Simulation summary

Calculations on an O atom (bonded to 2 Si at 1.61 to 1.62 Å with an angle of 156°; 3.7 Å from the defect's centre; 2.1 Å into the amorphous SiO2 from the interface) at a Si dangling bond (backed by three Si) (charge 0; spin moment 1 μB; 0.9 Å into the Si from the interface) in a stack of SiO2 on Si(001) under 1.5% biaxial tension with PBEsol ΔSCF on HSE06 geometries (remark: atoms' shifts narrowly missed their lab check; one small model of the interface) yield an initial-state part of the O 1s shift (relative to the mean line inside the amorphous SiO2 without the defect) of 0.20 eV and a final-state (screening) part of the O 1s shift (relative to the mean line inside the amorphous SiO2 without the defect) of -0.32 eV.
With RPBE//r2SCAN+rVV10, we obtain for the reaction MoO2Cl2 → MoO2Cl* + Cl* (dissociative adsorption) on O-precovered Ru(0001) (0.25 ML, hcp hollows, 2×2 overlayer) (surface cell area 1.01 nm²) (remark: not checked against measurements; the path was followed in a higher electronic state) an adsorption energy before reaction (negative if bound) of -0.09 eV.
Calculations on a C atom (bonded to 4 Si at 1.86 to 1.91 Å; 2.2 Å from the defect's centre; 3.8 Å into the 4H-SiC from the interface at the Si face (0001) of 4H-SiC) at interstitial H (charge -1; 2.5 Å into the 4H-SiC from the interface at the Si face (0001) of 4H-SiC) in a stack of SiO2 on the (0001) and (000-1) surfaces of 4H-SiC with r2SCAN ΔSCF on HSE06 geometries (remark: atoms' shifts narrowly missed their lab check; one small model of the interface) yield a core-level C 1s binding-energy shift (relative to the mean line inside the 4H-SiC without the defect) of -0.64 eV.
Calculations on 3C-SiC (F-43m) with Sn on 3.7% of the Si sites (1.8×10²¹ cm⁻³) (periodic array of neutral dopants, at the undoped r2SCAN lattice, no spin-orbit coupling) with HSE06 on r2SCAN geometries (remark: not checked against measurements) yield a shift on doping of the lowest level into which the valence band edge splits of -0.550 eV, a spectral weight of the lowest level into which the valence band edge splits of 9 %, a shift on doping of the second-lowest level into which the valence band edge splits of 0.057 eV and a spectral weight of the second-lowest level into which the valence band edge splits of 88 %.
With r²SCAN, we obtain for Gd/Ta co-substituted Pca2₁ ZrO2 (Gd on 3.12% of cation sites, Ta on 3.12% of cation sites) (relaxed lattice parameters and positions (zero stress), one Zr30GdTaO64 SQS, no configurational averaging) (remark: not checked against measurements) a Hill bulk modulus of 200 GPa and a Hill shear modulus of 104 GPa.
With ωB97M-V//ωB97X-D3(BJ), we obtain for the gas-phase dissociation SnMe2Br⁺ → SnMeBr + CH3⁺ (remark: not checked against measurements) a dissociation energy at 0 K of 4.21 eV.
With r2SCAN+rVV10, we obtain for an unsupported orthorhombic TiO2(110) film (α-PbO2 type, Pbcn, 3 cation layers) (indices defined for lattice constants 4.5, 5.5, 4.9 Å, nothing adsorbed) (remark: not checked against measurements; the k-mesh can miss a band edge) an ionisation energy (mean of both faces) of 7.61 eV, an electron affinity (mean of both faces) of 4.57 eV and a calculated band gap (counting any surface states) of 3.04 eV.
With r2SCAN+rVV10, we obtain for the reaction [CH3S]* + MoCl5 → Cl* + [CH3S]MoCl4 at a full inhibitor layer of methanethiol (bound by MeSH → CH3S* + ½ H2; 6.2 per nm²) on clean TiN(100) surface (1.78 nm² surface unit cell) (remark: not checked against measurements; from a constrained structure, not a true saddle) a transition-state energy (relative to the separated reactants) of -0.64 eV.
Calculations on F substituting for one Si atom in the top layer of Si/Ti-terminated Ti5Si3(0001) (F displaced from the lattice site after relaxation) with rev-vdW-DF2 (remark: metastable, as the impurity lies over 1 eV lower away from the site) yield a height of F above the clean surface's top atoms of 0.72 Å, a displacement of F from the lattice site of 1.25 Å, a distance from F to the nearest Ti of 1.96 Å, a Bader charge of F of -0.78 e and a largest displacement of a host atom of 0.56 Å.
With ωB97M(2)//PBE0-D3(BJ), we obtain for the gas-phase reaction CI → C + I a bond dissociation enthalpy at 298 K of 256.8 kJ/mol.
With HSE06, we obtain for polar orthorhombic (Pca21) ZrO2 with Ca on 3.12% of the cation sites and Ta on 6.25% of the cation sites (stress-free, one quasi-random Zr29Ta2CaO64 cell) (remark: not checked against measurements) a lattice constant a of 5.269 Å, a lattice constant b of 5.054 Å and a lattice constant c of 5.084 Å.
Calculations on CH3CH(CH2)CH3* on Al/Ni-terminated NiAl(110) (0.94 nm² surface supercell) with rev-vdW-DF2 (remark: not checked against measurements; the surface itself rearranges; at best metastable in rev-vdW-DF2; a forced packing, past saturation) yield a mean formation energy per adsorbate (7.5 per nm², against CH4(g) and H2(g)) of 4.58 eV.